First-principles data

crystal  space group  case  functional  remark  result
Y3PSb2  I4/mmm, No. 139  -  DFT (PBEsol)  -  density of states within about 0.2 eV of the Fermi level 0.143 states/eV per atom
YCuSi  P6_3/mmc, No. 194  Ge-for-Si substitution, site fraction 1/8  r2SCAN+SOC  doubtful: it includes the strain energy of another functional's geometry  substitution energy -0.1 eV